First-principles data

At the r²SCAN on r²SCAN+rVV10 geometries level, a surface Zr atom (bonded to 6 O, and to N of the adsorbate; 1.5 Å below the adsorbate-free surface's top heavy atom) beside intact adsorbed SiMe3(NMe2) on surface-hydroxylated m-ZrO2(-111) (4.5 OH_br/nm²) (areal coverage of 0.75 per square nanometer) (remark: a bond of the surface opens) shows a Bader charge of Zr (ground state) of 2.65 e and a Bader charge of Zr (with the core hole, counting its charge) of 2.68 e.